orthorhombic CaMg5Ga2 (Immm), Cd atom occupying a Ga lattice site, 1/6 substitution
functional: r²SCAN
remark: doubtful: the k-mesh, or the interpolation on it, may be too coarse
lattice constant a: 3.911 Å
cell parameter along the b axis: 8.627 Å
unit cell dimension c: 10.87 Å

monoclinic ordered GaP0.5As0.5 (P21/m)
functional: HSE
lattice constant a: 6.822 Å
cell parameter along the b axis: 3.934 Å
unit cell dimension c: 6.910 Å
density: 4.653 g cm⁻³
average nearest-neighbor distance ⟨dNN⟩: 2.355 Å
avg. distance from Ga to its 4 NNs: 2.443 Å

CrFeRh14 (P4/mmm)
functional: r²SCAN
remark: doubtful
lattice constant a: 5.361 Å
unit cell dimension c: 7.582 Å

monoclinic La3IrPt2 (C2/m)
functional: r²SCAN
lattice constant a: 13.90 Å
cell parameter along the b axis: 4.599 Å
unit cell dimension c: 9.808 Å

Co2NiCuAl4 (Pmm2)
functional: r²SCAN
lattice constant a: 2.826 Å
cell parameter along the b axis: 4.070 Å
unit cell dimension c: 8.180 Å

hexagonal BaPdTe (P63/mmc), Sr atom occupying a Ba lattice site, 1/8 substitution
functional: r²SCAN
lattice constant a: 4.718 Å
unit cell dimension c: 9.050 Å
avg. dopant–NN distance (12 neighbors): 3.510 Å
relative change in volume per atom: -1.141 %

TaIr2Cu (I4/mmm)
functional: r²SCAN
lattice constant a: 4.011 Å
unit cell dimension c: 7.185 Å
density: 18.07 g cm⁻³
average nearest-neighbor distance ⟨dNN⟩: 2.692 Å
minimum atomic pair distance r_min: 2.692 Å

monoclinic SnGe11 (Pm), Al atom occupying a Ge lattice site (site 1 of 11), 1/44 substitution
functional: r²SCAN
lattice constant a: 7.052 Å
cell parameter along the b axis: 4.061 Å
unit cell dimension c: 9.985 Å
avg. dopant–NN distance (4 neighbors): 2.478 Å
relative change in volume per atom: 0.016 %